First-principles data

r2SCAN meta-GGA predicts that tetragonal BaDy2PdO5 (P4/mbm) (remark: 4f levels left out) has a hydrostatic pressure coefficient of the energy gap of 20.1 meV/GPa, a computed change in band gap per unit volumetric strain of -3.01 eV, a computed volume deformation potential of the minimum direct band gap of -3.19 eV and a bulk modulus of 150 GPa.
r2SCAN+U gives tetragonal CoTaNbO6 (P42nm) a hydrostatic pressure coefficient of the energy gap of -7.5 meV/GPa, a computed change in band gap per unit volumetric strain of 1.50 eV, a computed volume deformation potential of the minimum direct band gap of 0.85 eV, a logarithmic volume derivative of the magnetic moment of 0.08 and a bulk modulus of 200 GPa.
r2SCAN meta-GGA gives trigonal AlSnSbO6 (P-31c) a hydrostatic pressure coefficient of the energy gap of 53.0 meV/GPa, a computed change in band gap per unit volumetric strain of -11.3 eV, a computed volume deformation potential of the minimum direct band gap of -11.1 eV and a bulk modulus of 212 GPa.
r2SCAN+rVV10 predicts that C24H48N2O2 (P-1) has a hydrostatic pressure coefficient of the energy gap of 103 meV/GPa, a computed change in band gap per unit volumetric strain of -1.21 eV, a computed volume deformation potential of the minimum direct band gap of -1.54 eV and a bulk modulus of 11.7 GPa.
r2SCAN meta-GGA predicts that orthorhombic barium tetraborate (BaB4O7) (Pnma) has a hydrostatic pressure coefficient of the energy gap of 28.0 meV/GPa, a computed change in band gap per unit volumetric strain of -4.87 eV, a computed volume deformation potential of the minimum direct band gap of -5.02 eV and a bulk modulus of 174 GPa.
r2SCAN+U gives triclinic V3O2F6 (P-1) a hydrostatic pressure coefficient of the energy gap of -28.1 meV/GPa, a computed change in band gap per unit volumetric strain of 2.47 eV, a computed volume deformation potential of the minimum direct band gap of 1.41 eV, a logarithmic volume derivative of the magnetic moment of 0.09 and a bulk modulus of 87.9 GPa.
r2SCAN+U predicts that LuTiO3 perovskite has a hydrostatic pressure coefficient of the energy gap of -15.4 meV/GPa, a computed change in band gap per unit volumetric strain of 2.83 eV, a logarithmic volume derivative of the magnetic moment of 0.10 and a bulk modulus of 184 GPa.
r2SCAN meta-GGA gives tetragonal Sr4Zr3O10 (I4/mmm) a hydrostatic pressure coefficient of the energy gap of 12.8 meV/GPa, a computed change in band gap per unit volumetric strain of -1.87 eV, a computed volume deformation potential of the minimum direct band gap of -0.55 eV and a bulk modulus of 147 GPa.
r2SCAN meta-GGA predicts that hambergite (Be2(BO3)(OH)) has a hydrostatic pressure coefficient of the energy gap of 79.9 meV/GPa, a computed change in band gap per unit volumetric strain of -5.80 eV, a computed volume deformation potential of the minimum direct band gap of -5.80 eV and a bulk modulus of 72.6 GPa.
r2SCAN+U predicts that tetragonal praseodymium chromate(V) (PrCrO4) (I41/amd) (remark: 4f levels left out; 4f moments left out) has a hydrostatic pressure coefficient of the energy gap of 0.8 meV/GPa, a computed change in band gap per unit volumetric strain of -0.10 eV, a computed volume deformation potential of the minimum direct band gap of -0.10 eV, a logarithmic volume derivative of the magnetic moment of 0.19 and a bulk modulus of 119 GPa.
r2SCAN meta-GGA predicts that tetragonal CuInTeO6 (P42nm) has a hydrostatic pressure coefficient of the energy gap of 25.5 meV/GPa, a computed change in band gap per unit volumetric strain of -4.56 eV, a computed volume deformation potential of the minimum direct band gap of -4.87 eV, a logarithmic volume derivative of the magnetic moment of -0.09 and a bulk modulus of 179 GPa.
r2SCAN meta-GGA predicts that tetragonal AgBi2O4 (P4/ncc) has a hydrostatic pressure coefficient of the energy gap of -11.0 meV/GPa, a computed change in band gap per unit volumetric strain of 0.47 eV, a computed volume deformation potential of the minimum direct band gap of 0.33 eV, a logarithmic volume derivative of the magnetic moment of -0.05 and a bulk modulus of 42.9 GPa.